Simulation summary

A two-dimensional crystal of WMoS₂Te₂ (strained +2.4% along both in-plane axes) was studied in GGA-PBEsol, where its electron effective mass equals 0.42 m₀.

In experiments on SrTiO3 (Pm-3m), the electron mass is 1.3 m_e (density-of-states, degenerate n-type, Schottky barrier tunnelling). Within rSCAN, cubic SrTiO₃ (at 20 GPa) is found to have an electron effective mass of 0.55 m₀.

cubic strontium zirconium oxide (SrZrO₃) in Pm-3m (at the lattice parameters of SrTiO₃) was studied in revTPSS, where its electron effective mass equals 0.43 m₀.

Within GGA-PBE, tetragonal cesium indium hafnium oxide (CsInHf₂O₆) in P4/mmm (at 9 GPa) is found to have an electron effective mass of 0.29 m₀.

orthorhombic MgCd₂STe₂ in Imm2 was studied in GGA-PBE, where its electron effective mass equals 0.11 m₀.

monoclinic MgGeO₃ in C2/m ((001)-plane biaxial strain: +1%) was studied in GGA-PBEsol, where its electron effective mass equals 0.34 m₀.

Within GGA-PBE, orthorhombic barium phosphide (Ba₃P₄) in Fdd2 is found to have an electron effective mass of 0.73 m₀.

rhombohedral lithium tantalum niobium oxide (Li₂TaNbO₆) in R-3 was studied in revPBE, where its electron effective mass equals 0.63 m₀.

trigonal cadmium magnesium oxide (CdMg₃O₄) in P3m1 was studied in GGA-PBE, where its electron effective mass equals 0.33 m₀.

LiNbO3-type MgTiO3 in R3c was studied in PBE+U (remark: doubtful), where its electron effective mass equals 1.92 m₀.

Within GGA-PBE, MnTiO3 in R3c (-3% biaxial strain in the (0001) plane) (remark: doubtful) is found to have an electron effective mass of 2.29 m₀.

Within GGA-PBEsol, ScN in F-43m (on the lattice of GaN) is found to have an electron effective mass of 0.79 m₀.

Experimentally, CdF2 (Fm-3m) has an electron mass of 0.4 m_e. Within GGA-PBE, CdF2 in P42/mnm is found to have an electron effective mass of 0.43 m₀.

Within optB88-vdW, monoclinic W₄S₅Te₃ in Cm is found to have an electron effective mass of 0.53 m₀.

Ca2CdZn2O5 in R3m was studied in LDA, where its electron effective mass equals 0.25 m₀.

BiSeBr in Pnma was studied in LDA, where its electron effective mass equals 0.26 m₀.

Ga3AlN4 in R-3m (+0.75% biaxial strain in the (0001) plane) was studied in rVV10, where its electron effective mass equals 0.25 m₀.

Within LDA, rhombohedral lutetium indium gallium nitride (Lu₃InGaN₅) in R3m is found to have an electron effective mass of 0.38 m₀.

orthorhombic Cu₃NbSe₂S₂ in Cmm2 was studied in r²SCAN (remark: doubtful), where its electron effective mass equals 1.11 m₀.

Within GGA-PBE, tetragonal gallium aluminum phosphide (GaAlP₂) in P-4m2 (remark: doubtful) is found to have an electron effective mass of 0.40 m₀.

monoclinic barium indium niobium oxide (Ba₄InNbO₈) in C2/m (at 3 GPa) was studied in r²SCAN (remark: doubtful), where its electron effective mass equals 2.33 m₀.

orthorhombic strontium tin zirconium oxide (Sr₃SnZr₂O₉) in Cmmm (at 12 GPa) was studied in r²SCAN+rVV10, where its electron effective mass equals 0.83 m₀.

InGaAl5As7 in Cm (+1% uniaxial strain along [010]) was studied in vdW-DF-C09, where its electron effective mass equals 0.08 m₀.

Within r²SCAN+D3(BJ), monoclinic WMo₃S₂Se₆ in Cm (-4.5% (100) biaxial strain, out-of-plane dimension fixed) (remark: doubtful) is found to have an electron effective mass of 0.43 m₀.